Simulation summary

We ran transition-state theory on optB88-vdW//r²SCAN+rVV10 on bis(ethylcyclopentadienyl)ruthenium adsorbed on a full inhibitor layer of CF3COOH (bound by CF3COOH + OH* → C2O2F3* + H2O; 3.4 per nm²), less one molecule per cell, on a-SiO₂ slab with 4.1 surface OH per nm² (surface cell area 1.45 nm², p = 10 Pa) (remark: not checked against measurements; one patch of a glass that a learned potential made; the slab has a lower form; with estimated vibrations) and found that its log10 of the equilibrium fractional coverage by the intact molecule, ignoring reactions (250 °C) is -4.2.